Computed values

At the DFT (PBEsol) level, a Co-for-Ru substitution in tetragonal Mg2RuPt9 (P4/mmm, tetragonal) (substitution level 1/4) shows an electronic DOS in a window of about ±0.4 eV centered on the Fermi energy of 0.920 states/eV per atom, an electron spin polarization in an energy window around EF of -4.58 %, a net spin magnetic moment per cell of 3.699 μB and a highest spin magnetic moment among all atomic sites of 2.077 μB.
According to r2SCAN meta-GGA, orthorhombic Y5Rh2Pd (Fmmm, orthorhombic) has an electronic DOS in a window of about ±0.4 eV centered on the Fermi energy of 0.803 states/eV per atom.
At the r2SCAN meta-GGA level, a neutral Pt vacancy in Mo2CrPtN (P4/mmm) (30-atom cell) (remark: doubtful) shows an electronic DOS in a window of about ±0.4 eV centered on the Fermi energy of 0.635 states/eV per atom, an electron spin polarization in an energy window around EF of -2.76 %, a net spin magnetic moment per cell of 9.508 μB and a highest spin magnetic moment among all atomic sites of 2.409 μB.
According to HSEsol, a Ru-for-Ir substitution (site 1 of 2) in orthorhombic NbWIr3Co3 (Amm2, orthorhombic) (substitution level 1/12) has an electronic DOS in a window of about ±0.4 eV centered on the Fermi energy of 0.304 states/eV per atom, an electron spin polarization in an energy window around EF of -3.81 %, a net spin magnetic moment per cell of 13.9 μB and a highest spin magnetic moment among all atomic sites of 1.862 μB.